Relaxed structures from a DFT study of atomic I adsorbed on Si-terminated NbSi2(10-12) precovered with 9.1 Cl per nm²

They can include metastable forms and reference structures, such as a clean host or a free molecule. Learned potentials proposed many of the starting structures, and made any amorphous part.

A slab (Cl14INb27Si60), relaxed in rev-vdW-DF2 with the first 45 atoms held:
102
Lattice="14.3393 0 0 -4.658 10.7008 0 0 0 22.5" pbc="T T F"
Si 10.837 1.617 6
Si 6.56 2.243 6.037
Si -0.275 5.184 6
Si 9.787 5.81 6.037
Si 2.952 8.751 6
Si -1.325 9.377 6.037
Si 13.782 0.504 6.487
Si 2.67 4.071 6.487
Si 5.897 7.638 6.487
Nb 8.364 0.541 6.881
Si 4.105 1.081 6.863
Nb 11.592 4.108 6.881
Si 7.332 4.648 6.863
Nb 0.479 7.674 6.881
Si 10.559 8.215 6.863
Nb 0.284 2.986 7.313
Nb 3.511 6.553 7.313
Nb 6.738 10.12 7.313
Nb 1.702 0.082 7.744
Nb 4.929 3.648 7.744
Nb 8.156 7.215 7.744
Si 9.119 3.031 7.763
Si -1.993 6.598 7.763
Si 1.234 10.165 7.763
Si 12.238 1.901 8.138
Si 1.126 5.468 8.138
Si 4.353 9.035 8.138
Si 6.803 2.023 8.588
Si 2.526 2.649 8.626
Si 10.03 5.59 8.588
Si 5.753 6.216 8.626
Si -1.082 9.157 8.588
Si 8.981 9.783 8.626
Si 9.748 0.911 9.076
Si -1.364 4.478 9.076
Si 1.863 8.045 9.076
Nb 4.331 0.947 9.47
Si 0.071 1.487 9.451
Nb 7.558 4.514 9.47
Si 3.298 5.054 9.451
Nb 10.785 8.081 9.47
Si 6.525 8.621 9.451
Nb 10.589 3.393 9.901
Nb -0.523 6.96 9.901
Nb 2.704 10.526 9.901
Nb 12.001 0.486 10.277
Nb 0.897 4.07 10.302
Si 8.331 6.986 10.322
Nb 4.126 7.593 10.28
Si 5.098 3.443 10.374
Si -2.764 10.619 10.391
Si 8.215 2.302 10.699
Si 11.425 5.852 10.681
Si 0.318 9.423 10.706
Si 12.88 3.097 11.21
Si 5.995 5.956 11.241
Si 1.716 6.655 11.218
Si 9.183 9.563 11.244
Si 4.952 10.227 11.236
Si 2.63 2.41 11.296
Si -2.163 8.484 11.602
Si 5.679 1.289 11.678
Si 8.92 4.897 11.805
Nb 0.247 1.348 12.017
Nb 3.547 5.008 11.988
Si -0.733 5.416 12.017
Nb 6.762 8.507 11.993
Si 10.423 1.877 12.112
Si 2.474 9.036 12.119
Nb 9.851 7.323 12.392
Nb 3.399 0.094 12.64
Nb 6.608 3.657 12.589
Si 12.248 0.284 12.807
Nb 7.961 0.951 12.826
Nb 11.256 4.436 12.831
Nb 0.028 8.002 12.839
Si 4.437 7.998 12.829
Si 4.176 2.779 13.082
Si 1.27 5.017 13.217
Si 7.528 6.456 13.265
Si -3.779 9.879 13.31
Si -2.171 6.766 13.466
Si 9.116 3.193 13.685
Si 1.204 10.224 13.711
Si 12.542 2.361 13.886
Si 0.622 2.97 14.072
Cl 3.914 6.412 14.167
Si 6.213 9.36 14.261
Cl 6.541 2.079 14.658
Cl 6.587 5.172 14.734
Cl -1.4 9.141 14.698
Cl 3.369 1.66 14.772
Cl 0.945 6.606 14.832
Cl 9.13 6.947 14.82
Cl 4.602 10.673 14.884
Cl 9.926 10.047 15.321
I -2.315 5.407 15.622
Cl 9.152 3.327 15.786
Cl 1.533 9.859 15.767
Cl 12.152 1.713 15.866
Cl 0.813 3.067 16.148
Cl 6.664 8.738 16.169

A slab (Cl14INb27Si60), relaxed in rev-vdW-DF2 with the first 45 atoms held:
102
Lattice="14.3393 0 0 -4.658 10.7008 0 0 0 22.5" pbc="T T F"
Si 10.837 1.617 6
Si 6.56 2.243 6.037
Si -0.275 5.184 6
Si 9.787 5.81 6.037
Si 2.952 8.751 6
Si -1.325 9.377 6.037
Si 13.782 0.504 6.487
Si 2.67 4.071 6.487
Si 5.897 7.638 6.487
Nb 8.364 0.541 6.881
Si 4.105 1.081 6.863
Nb 11.592 4.108 6.881
Si 7.332 4.648 6.863
Nb 0.479 7.674 6.881
Si 10.559 8.215 6.863
Nb 0.284 2.986 7.313
Nb 3.511 6.553 7.313
Nb 6.738 10.12 7.313
Nb 1.702 0.082 7.744
Nb 4.929 3.648 7.744
Nb 8.156 7.215 7.744
Si 9.119 3.031 7.763
Si -1.993 6.598 7.763
Si 1.234 10.165 7.763
Si 12.238 1.901 8.138
Si 1.126 5.468 8.138
Si 4.353 9.035 8.138
Si 6.803 2.023 8.588
Si 2.526 2.649 8.626
Si 10.03 5.59 8.588
Si 5.753 6.216 8.626
Si -1.082 9.157 8.588
Si 8.981 9.783 8.626
Si 9.748 0.911 9.076
Si -1.364 4.478 9.076
Si 1.863 8.045 9.076
Nb 4.331 0.947 9.47
Si 0.071 1.487 9.451
Nb 7.558 4.514 9.47
Si 3.298 5.054 9.451
Nb 10.785 8.081 9.47
Si 6.525 8.621 9.451
Nb 10.589 3.393 9.901
Nb -0.523 6.96 9.901
Nb 2.704 10.526 9.901
Nb 12.005 0.48 10.291
Si 5.103 3.469 10.329
Nb 0.909 4.051 10.318
Nb 4.113 7.622 10.329
Si -2.766 10.583 10.319
Si 8.334 7.023 10.369
Si 8.187 2.294 10.675
Si 11.45 5.845 10.693
Si 0.335 9.389 10.721
Si 12.86 3.125 11.194
Si 5.913 6.016 11.244
Si 1.685 6.622 11.158
Si 9.182 9.547 11.23
Si 2.753 2.423 11.259
Si 4.935 10.169 11.308
Si 5.735 1.365 11.644
Si 8.939 4.901 11.686
Si -2.108 8.479 11.724
Nb 3.488 4.95 11.94
Nb 0.355 1.406 11.987
Si 2.48 9.107 12.049
Si 10.291 1.892 12.06
Si -0.613 5.381 12.108
Nb 6.808 8.58 12.056
Nb 6.608 3.781 12.414
Nb 3.393 0.181 12.467
Nb 9.84 7.286 12.56
Nb 7.913 0.883 12.832
Si 12.367 1.234 12.836
Nb 11.169 4.436 12.839
Si 1.197 3.912 12.913
Si 3.712 7.314 13.018
Nb 0.202 7.937 12.957
Si 7.386 6.347 13.113
Si -3.61 9.943 13.082
Si 4.216 2.797 13.231
Si -2.103 6.698 13.354
Si 1.003 10.457 13.628
Si 8.96 3.121 13.665
Si 1.767 6.016 13.853
Cl 7.401 10.213 14.142
Si 5.271 8.485 14.217
Si 0.135 2.219 14.356
Cl 6.494 5.086 14.678
Cl 9.847 5.773 14.689
Cl 10.061 8.854 14.785
Cl 4.356 10.372 14.848
Cl -1.561 10.692 14.932
Cl 6.396 1.339 14.968
Cl -1.29 7.285 15.2
Cl 1.292 8.957 15.194
Cl 3.739 3.116 15.254
I 12.439 3.504 15.292
Cl 9.038 2.949 15.788
Cl 1.953 5.786 15.933
Cl 5.822 7.914 16.146
Cl 0.771 1.713 16.257

A slab (Cl14INb27Si60), relaxed in rev-vdW-DF2 with the first 45 atoms held:
102
Lattice="14.3393 0 0 -4.658 10.7008 0 0 0 22.5" pbc="T T F"
Si 10.837 1.617 6
Si 6.56 2.243 6.037
Si -0.275 5.184 6
Si 9.787 5.81 6.037
Si 2.952 8.751 6
Si -1.325 9.377 6.037
Si 13.782 0.504 6.487
Si 2.67 4.071 6.487
Si 5.897 7.638 6.487
Nb 8.364 0.541 6.881
Si 4.105 1.081 6.863
Nb 11.592 4.108 6.881
Si 7.332 4.648 6.863
Nb 0.479 7.674 6.881
Si 10.559 8.215 6.863
Nb 0.284 2.986 7.313
Nb 3.511 6.553 7.313
Nb 6.738 10.12 7.313
Nb 1.702 0.082 7.744
Nb 4.929 3.648 7.744
Nb 8.156 7.215 7.744
Si 9.119 3.031 7.763
Si -1.993 6.598 7.763
Si 1.234 10.165 7.763
Si 12.238 1.901 8.138
Si 1.126 5.468 8.138
Si 4.353 9.035 8.138
Si 6.803 2.023 8.588
Si 2.526 2.649 8.626
Si 10.03 5.59 8.588
Si 5.753 6.216 8.626
Si -1.082 9.157 8.588
Si 8.981 9.783 8.626
Si 9.748 0.911 9.076
Si -1.364 4.478 9.076
Si 1.863 8.045 9.076
Nb 4.331 0.947 9.47
Si 0.071 1.487 9.451
Nb 7.558 4.514 9.47
Si 3.298 5.054 9.451
Nb 10.785 8.081 9.47
Si 6.525 8.621 9.451
Nb 10.589 3.393 9.901
Nb -0.523 6.96 9.901
Nb 2.704 10.526 9.901
Nb 12.005 0.491 10.282
Nb 0.89 4.067 10.303
Si 8.33 7.017 10.315
Nb 4.128 7.592 10.283
Si 5.084 3.442 10.364
Si -2.766 10.617 10.394
Si 8.216 2.281 10.667
Si 11.415 5.834 10.71
Si 0.316 9.424 10.709
Si 12.861 3.107 11.24
Si 6.004 5.976 11.246
Si 1.721 6.651 11.206
Si 9.197 9.568 11.242
Si 4.96 10.208 11.215
Si 2.629 2.418 11.306
Si -2.141 8.499 11.603
Si 5.68 1.294 11.696
Si 8.942 4.954 11.742
Nb 0.25 1.353 12.023
Nb 3.546 5.007 11.982
Si -0.763 5.42 11.998
Nb 6.77 8.511 12.002
Si 10.485 1.829 12.057
Si 2.473 9.027 12.109
Nb 9.849 7.338 12.412
Nb 6.576 3.697 12.55
Nb 3.385 0.12 12.637
Si 12.283 0.246 12.82
Nb 7.958 0.889 12.787
Nb 0.04 7.954 12.83
Si 4.434 8.004 12.835
Nb 11.245 4.393 12.979
Si 4.187 2.789 13.078
Si 1.26 4.988 13.188
Si 8.968 3.142 13.303
Si 7.555 6.479 13.277
Si -3.788 9.877 13.316
Si -2.209 6.836 13.499
Si 1.18 10.185 13.7
Si 12.548 2.294 13.934
Si 0.639 2.947 14.065
Cl 3.944 6.389 14.156
Si 6.187 9.333 14.267
Cl 6.717 2.148 14.691
Cl 6.652 5.203 14.75
Cl 3.455 1.687 14.804
Cl 0.994 6.562 14.815
Cl 9.322 0.058 14.866
Cl 9.186 7.073 14.878
Cl 9.696 3.82 15.147
I -1.516 8.976 15.109
Cl -2.049 5.457 15.212
Cl 9.728 10.167 15.271
Cl 1.636 9.902 15.759
Cl 12.157 1.756 15.95
Cl 0.841 3.08 16.138
Cl 6.553 8.668 16.18

A slab (Cl14INb27Si60), relaxed in rev-vdW-DF2 with the first 45 atoms held:
102
Lattice="14.3393 0 0 -4.658 10.7008 0 0 0 22.5" pbc="T T F"
Si 10.837 1.617 6
Si 6.56 2.243 6.037
Si -0.275 5.184 6
Si 9.787 5.81 6.037
Si 2.952 8.751 6
Si -1.325 9.377 6.037
Si 13.782 0.504 6.487
Si 2.67 4.071 6.487
Si 5.897 7.638 6.487
Nb 8.364 0.541 6.881
Si 4.105 1.081 6.863
Nb 11.592 4.108 6.881
Si 7.332 4.648 6.863
Nb 0.479 7.674 6.881
Si 10.559 8.215 6.863
Nb 0.284 2.986 7.313
Nb 3.511 6.553 7.313
Nb 6.738 10.12 7.313
Nb 1.702 0.082 7.744
Nb 4.929 3.648 7.744
Nb 8.156 7.215 7.744
Si 9.119 3.031 7.763
Si -1.993 6.598 7.763
Si 1.234 10.165 7.763
Si 12.238 1.901 8.138
Si 1.126 5.468 8.138
Si 4.353 9.035 8.138
Si 6.803 2.023 8.588
Si 2.526 2.649 8.626
Si 10.03 5.59 8.588
Si 5.753 6.216 8.626
Si -1.082 9.157 8.588
Si 8.981 9.783 8.626
Si 9.748 0.911 9.076
Si -1.364 4.478 9.076
Si 1.863 8.045 9.076
Nb 4.331 0.947 9.47
Si 0.071 1.487 9.451
Nb 7.558 4.514 9.47
Si 3.298 5.054 9.451
Nb 10.785 8.081 9.47
Si 6.525 8.621 9.451
Nb 10.589 3.393 9.901
Nb -0.523 6.96 9.901
Nb 2.704 10.526 9.901
Nb 12.008 0.489 10.286
Nb 0.886 4.074 10.299
Si 8.334 7.017 10.316
Nb 4.125 7.592 10.282
Si -2.782 10.605 10.347
Si 5.091 3.453 10.364
Si 8.22 2.278 10.676
Si 11.416 5.834 10.715
Si 0.312 9.422 10.696
Si 12.865 3.119 11.235
Si 6.002 5.98 11.25
Si 1.717 6.651 11.214
Si 4.958 10.212 11.223
Si 2.62 2.456 11.301
Si 9.204 9.566 11.264
Si -2.14 8.499 11.646
Si 5.703 1.324 11.685
Si 8.945 4.951 11.744
Nb 0.251 1.36 12.009
Nb 3.551 5.007 11.988
Si -0.784 5.449 12.012
Nb 6.77 8.513 12.002
Si 10.49 1.827 12.068
Si 2.462 9.028 12.105
Nb 3.394 0.192 12.432
Nb 9.854 7.335 12.422
Nb 6.581 3.711 12.552
Si 12.294 0.235 12.821
Nb 7.949 0.882 12.807
Nb 0.036 7.959 12.843
Si 4.432 8.011 12.832
Nb 11.241 4.387 12.976
Si 4.172 2.76 13.085
Si 1.254 4.976 13.175
Si 8.969 3.135 13.308
Si 7.556 6.477 13.268
Si -3.69 9.911 13.286
Si -2.237 6.868 13.595
Si 1.122 10.188 13.688
Si 12.591 2.292 13.903
Si 0.721 2.914 14.046
Cl 3.956 6.394 14.156
Si 6.217 9.354 14.269
Cl 3.464 1.474 14.736
Cl 6.717 2.173 14.697
Cl 6.67 5.221 14.759
Cl 1.019 6.53 14.794
Cl 9.306 0.033 14.878
Cl 9.2 7.115 14.887
Cl -1.504 8.426 14.986
Cl 9.704 3.808 15.153
Cl -2.001 5.342 15.191
Cl -4.216 10.149 15.321
Cl 12.257 1.732 15.922
Cl 0.948 3.063 16.112
Cl 6.654 8.759 16.187
I 1.429 9.87 16.194

A slab (Cl14Nb27Si60), relaxed in rev-vdW-DF2 with the first 45 atoms held:
101
Lattice="14.3393 0 0 -4.658 10.7008 0 0 0 22.5" pbc="T T F"
Si 10.837 1.617 6
Si 6.56 2.243 6.037
Si -0.275 5.184 6
Si 9.787 5.81 6.037
Si 2.952 8.751 6
Si -1.325 9.377 6.037
Si 13.782 0.504 6.487
Si 2.67 4.071 6.487
Si 5.897 7.638 6.487
Nb 8.364 0.541 6.881
Si 4.105 1.081 6.863
Nb 11.592 4.108 6.881
Si 7.332 4.648 6.863
Nb 0.479 7.674 6.881
Si 10.559 8.215 6.863
Nb 0.284 2.986 7.313
Nb 3.511 6.553 7.313
Nb 6.738 10.12 7.313
Nb 1.702 0.082 7.744
Nb 4.929 3.648 7.744
Nb 8.156 7.215 7.744
Si 9.119 3.031 7.763
Si -1.993 6.598 7.763
Si 1.234 10.165 7.763
Si 12.238 1.901 8.138
Si 1.126 5.468 8.138
Si 4.353 9.035 8.138
Si 6.803 2.023 8.588
Si 2.526 2.649 8.626
Si 10.03 5.59 8.588
Si 5.753 6.216 8.626
Si -1.082 9.157 8.588
Si 8.981 9.783 8.626
Si 9.748 0.911 9.076
Si -1.364 4.478 9.076
Si 1.863 8.045 9.076
Nb 4.331 0.947 9.47
Si 0.071 1.487 9.451
Nb 7.558 4.514 9.47
Si 3.298 5.054 9.451
Nb 10.785 8.081 9.47
Si 6.525 8.621 9.451
Nb 10.589 3.393 9.901
Nb -0.523 6.96 9.901
Nb 2.704 10.526 9.901
Nb 12.01 0.485 10.291
Nb 0.885 4.072 10.3
Si 8.338 7.023 10.32
Nb 4.124 7.588 10.279
Si -2.784 10.605 10.345
Si 5.09 3.454 10.369
Si 8.225 2.276 10.679
Si 11.412 5.842 10.717
Si 0.315 9.424 10.685
Si 12.865 3.115 11.248
Si 5.998 5.975 11.247
Si 1.717 6.649 11.195
Si 4.956 10.206 11.219
Si 2.618 2.463 11.315
Si 9.213 9.566 11.294
Si -2.157 8.52 11.641
Si 5.708 1.334 11.677
Si 8.954 4.956 11.752
Nb 0.258 1.356 12.03
Nb 3.542 5.015 12
Si -0.8 5.444 11.998
Nb 6.768 8.513 12.004
Si 10.489 1.814 12.072
Si 2.466 9.045 12.13
Nb 3.408 0.193 12.415
Nb 9.868 7.338 12.44
Nb 6.595 3.708 12.559
Si 12.291 0.259 12.839
Nb 7.946 0.875 12.809
Nb 0.036 7.917 12.805
Si 4.434 8.013 12.829
Nb 11.266 4.427 13.006
Si 4.18 2.767 13.093
Si 1.228 5.121 13.188
Si 8.988 3.133 13.321
Si 7.544 6.474 13.278
Si -3.574 9.894 13.306
Si -2.188 6.934 13.588
Si 1.049 10.181 13.657
Si 12.621 2.332 13.92
Si 0.728 3.017 14
Cl 3.922 6.416 14.173
Si 6.236 9.391 14.271
Cl 3.499 1.482 14.73
Cl 6.724 2.139 14.708
Cl 6.631 5.199 14.757
Cl 0.941 6.66 14.867
Cl 9.148 7.074 14.873
Cl 4.577 10.666 14.898
Cl 9.726 3.778 15.176
Cl -2.085 5.497 15.253
Cl -3.744 9.905 15.409
Cl 1.244 9.889 15.739
Cl 12.355 1.686 15.927
Cl 1.012 3.118 16.065
Cl 6.761 8.871 16.189
